First-principles data

At the r2SCAN+rVV10 level, a Ti(0001)/Rb2Se(111) junction (remark: this method failed a lab check: work of separation) shows a work of separation of 0.907 J/m².